PBEsol run on tetragonal Mo3W (space group P4/mmm, no. 123), niobium-for-tungsten substitution (Nb_W), 25% Nb-doped, under +1.5% (001) epitaxial strain finished: unit cell dimension a = 3.181 Å, length of lattice vector c = 6.239 Å, average distance from the dopant site to its 8 nearest neighbors = 2.751 Å, per-atom volume change ΔV/V_0 = 0.360 %
LDA run on trigonal PbSnMgBr6 (space group P312, no. 149) (remark: doubtful: it includes the strain energy of another functional's geometry) finished: energy relative to the composition-weighted average of MgSn2Br6 and MgPb2Br6 in their P-31m forms = 0.142 meV atom⁻¹
r2SCAN run on monoclinic TiHfO4 (space group Cm, no. 8), niobium-for-titanium substitution (Nb_Ti) (6-fold site), 1 out of 8 (remark: doubtful: it includes the strain energy of another functional's geometry) finished: ΔE_sub = 1.53 eV
PBE run on cubic InN (space group F-43m, no. 216), (110) surface, 5.4 Å thick film finished: mean nearest-neighbor separation = 2.112 Å, separation of the film's two opposite outermost atomic planes = 3.689 Å, minimum distance between any two atoms = 2.083 Å
LDA run on cubic NiPtSi (space group F-43m, no. 216) finished: electronic density of states near the Fermi level (within about 0.2 eV) = 0.513 states/eV per atom, average v_F = 5.721 10⁵ m/s
PBE run on monoclinic AgAsO2 (space group C2, no. 5), (001) surface, 18.9 Å thick film finished: ionization potential = 5.06 eV
PET-OMat-S (machine-learned potential) run on trigonal Al2Sc3YN6 (space group P3m1, no. 156) finished: shear modulus (VRH average) = 122.5 GPa, aggregate Young's modulus Y (VRH) = 304.9 GPa, C11 = 378.9 GPa, C12 = 126.4 GPa, C13 = 86.27 GPa, C33 = 431.1 GPa
AM05 run on cubic ZrNF (space group F-43m, no. 216) finished: calculated smallest direct gap = 3.706 eV